DFT results

formula & space group & system & functional & remark & result \\
\hline
GaSbSe$_2$Te & P3m1, trigonal & - & r2SCAN+D3(BJ) & - & DOS within ~0.2 eV of E$_F$ 0.097 states/eV per atom; elastic stiffness c11 66.20 GPa; elastic stiffness c12 52.22 GPa; elastic stiffness c13 16.88 GPa; elastic stiffness c33 46.58 GPa; elastic stiffness c44 7.28 GPa \\
CaSnS2 & Imma & - & PET-OMat-S+D3(BJ) (machine-learned potential) & - & Voigt–Reuss–Hill shear modulus 32.42 GPa; Young's modulus (Voigt–Reuss–Hill average) 82.52 GPa; max. Γ phonon freq. (computed cell) 243.2 cm^-1; ΔE relative to the P4/mmm configuration 17.95 meV/atom; Poisson's ratio ν$_H$ in the Hill approximation 0.273; longitudinal sound speed in the polycrystalline material 5.134 km/s \\
NiCo$_2$Cu$_2$Al & Imm2, orthorhombic & on the lattice of IrCo2Cu2Al & PBEsol+DMFT & - & largest lasting magnetic moment of any d shell in the paramagnetic regime 1.174 μ_B; largest equal-time local magnetic moment of any d shell 1.691 μ_B; quasiparticle mass enhancement 1/Z 3.043 \\
Sn$_2$BiNbO$_6$ & R3, rhombohedral & +4.5% uniaxial strain along [11-20], other dimensions held & GW (G0W0 from r2SCAN) & - & calculated band-gap energy 3.2 eV \\
CaCoRuGe$_2$ & F222, orthorhombic & I-4m2 order & DFT-r2SCAN & - & DOS within ~0.4 eV of E$_F$ 0.516 states/eV per atom \\
Ru$_4$Si$_3$Ge & R3, rhombohedral & +2.4% uniaxial strain along [1-100], other dimensions held & TASK & - & calculated smallest direct gap 0.385 eV \\
Zr$_2$NbSn$_2$Se$_{10}$ & P3m1, trigonal & - & DFT-HSE06 & - & calculated band-gap energy 0.0 eV \\
V9Nb2 & C2/m & - & DFT (LDA) & - & DOS within ~0.4 eV of E$_F$ 1.616 states/eV per atom \\
ZrV$_2$C$_2$ & R$\bar{3}$m, rhombohedral & - & DFT-PBEsol & - & DOS within ~0.2 eV of E$_F$ 0.435 states/eV per atom \\
SnZrBr$_6$ & C2/m, monoclinic & - & rev-vdW-DF2 & doubtful & harmonic average of the effective mass of holes over crystal directions 0.444 mₑ \\
Ga$_4$Al$_3$P$_3$As$_4$ & Imm2, orthorhombic & - & DFT-r2SCAN & - & formation energy from the elements -0.6 eV per atom \\
IrRh$_2$Fe$_3$Cu$_2$ & Fmmm, orthorhombic & - & MACE-MPA-0 (machine-learned potential) & - & bulk modulus K 200 GPa \\